Calculated properties

H-covered GaN(0001)-2×2 with N adatoms, reaction InCH3(g) → InCH3* (adsorption of a growth species), 1.05 nm² cell by RPBE//r²SCAN+rVV10 (remark: not checked against measurements; a bond of the slab itself opens) -> energy of adsorption (negative when energetically favourable) -1.08 eV
AlMe2Cl adsorbed on 4H-SiC(0001), with one H on each top Si atom, coverage 1.02 per nm², intact by RPBE-D3//r²SCAN+rVV10 (remark: not checked against measurements) -> energy of adsorption from one-half of an isolated [(CH3)2AlCl]2 molecule 0.18 eV
AlMe2Cl adsorbed on hydroxylated anatase TiO2(001), with 4.7 terminal OH per nm², coverage 0.78 per nm², intact by rev-vdW-DF2//r²SCAN+rVV10 (remark: not checked against measurements; the real surface's reconstruction is left out; at best metastable, as a reacted form is lower in r2SCAN+rVV10) -> energy of adsorption from one-half of an isolated [(CH3)2AlCl]2 molecule -0.82 eV
AlMe3 adsorbed on Si0.5Ge0.5(100)-(2×1), with one H on each dimer atom, coverage 0.82 per nm², intact by ωB97M-V//r²SCAN+rVV10 (remark: not checked against measurements; one random arrangement of the alloy; at best metastable, as a reacted form is lower in r2SCAN+rVV10) -> Ead with ½ E(Al2Me6) as the gas-phase reference -0.12 eV
atomic O on the ferromagnetic Ni(111) surface, 2.1 O atoms/nm², most stable site by rev-vdW-DF2 (remark: this method missed its lab check on pure metals) -> energy change on adsorbing one oxygen atom from gaseous H₂O, leaving H₂ in the gas phase (negative if energy is released) -0.11 eV
AlMe3 adsorbed on α-cristobalite SiO2(101) with 4.9 F per nm², coverage 0.61 per nm², intact by rev-vdW-DF2//r²SCAN+rVV10 (remark: not checked against measurements) -> Ead with ½ E(Al2Me6) as the gas-phase reference 0.04 eV
one Ne atom on free-standing monolayer h-BN with a six-atom hole (one ring) whose 6 rim atoms each carry one H by RPBE-D3(0) on r²SCAN+rVV10 geometries (remark: r2SCAN+rVV10 missed its lab check on the few such cases measured) -> E_ads (physisorption, negative = bound) -0.043 eV
AlMe2Cl adsorbed on Ge(111), with one H on each top Ge atom, coverage 0.80 per nm², intact by ωB97M-V//r²SCAN+rVV10 (remark: not checked against measurements) -> energy of adsorption from one-half of an isolated [(CH3)2AlCl]2 molecule 0.18 eV